DFT results

At the SG4 level, MgNi2Al (Fm-3m, cubic) shows a density of states N(E) averaged over approximately EF ± 0.2 eV of 0.569 states/eV per atom and a mean carrier speed at the Fermi energy of 5.576 10⁵ m/s.
According to HISS, IrCuAl4 (C2/m, monoclinic) has a density of states N(E) averaged over approximately EF ± 0.2 eV of 0.189 states/eV per atom.